DFT results

When ordered WGe0.5Si1.5 (space group Cmmm) is calculated with DFT (PBEsol), the lattice parameter a is 6.462 Å, the b-axis lattice constant is 15.81 Å and the c is 3.228 Å. We ran r2SCAN meta-GGA on a (100)-oriented SrCu2O3 surface (space group Cmmm) (slab thickness = 5.9 Å) and found that its surface energy per unit area is 1.03 J/m².